compound	space group	theory	result
rhombohedral Rb₃K₂CuSb₂	R-3m	r²SCAN + spin-orbit coupling	valence spin splitting 0.00 meV; valence spin splitting coefficient α 0.00 eV Å; conduction spin splitting 0.00 meV; conduction spin splitting coefficient α 0.00 eV Å
monoclinic Zr₃Fe₂Ga₄	C2/m	r²SCAN	mean Bader charge (Zr) 1.39 e; mean Bader charge (Fe) -0.39 e; mean Bader charge (Ga) -0.85 e